Task: estimate the r2SCAN+rVV10 result for La2SbTe3 [P-4m2].
Answer: density ρ 6.88 g/cm^3, energy relative to competing phases -2 meV/atom, energy of cohesion 4.68 eV per atom and D(EF) 0.14 per eV per atom

Task: estimate the r2SCAN result for Hf3B3N [R-3m].
Answer: density ρ 12.21 g/cm^3, energy relative to competing phases 25 meV/atom, energy of cohesion 7.30 eV per atom and D(EF) 0.19 per eV per atom

Task: estimate the r2SCAN result for Pd2Si [Pnma].
Answer: density ρ 9.39 g/cm^3, energy relative to competing phases -101 meV/atom, energy of cohesion 4.97 eV per atom and D(EF) 0.19 per eV per atom
In the lab, Pd2Si (Fe2P type, P-62m) shows a density of 9.589 g/cm³ (X-ray density).

Q: What does r2SCAN+rVV10 give for chalcopyrite LiGaTe2 [I-42d]?
A: The density ρ is 4.67 g/cm^3, the energy relative to competing phases is -20 meV/atom and the energy of cohesion is 3.13 eV per atom.

Q: What does r2SCAN give for FeNiB2 [I41md]?
A: The density ρ is 7.04 g/cm^3, the energy relative to competing phases is 9 meV/atom, the energy of cohesion is 5.68 eV per atom and the D(EF) is 0.40 per eV per atom.

Task: estimate the r2SCAN result for Li2PdSc4Si8O24 [P-1].
Answer: density ρ 3.24 g/cm^3, energy relative to competing phases 56 meV/atom and energy of cohesion 6.34 eV per atom

Task: estimate the rev-vdW-DF2 result for Na2N [Immm].
Answer: density ρ 1.33 g/cm^3, energy relative to competing phases 78 meV/atom and D(EF) 0.48 per eV per atom

Q: What does r2SCAN give for Zr3S4 [Amm2] (no spin)?
A: The density ρ is 4.78 g/cm^3, the energy of cohesion is 5.94 eV per atom and the D(EF) is 0.352 per eV per atom.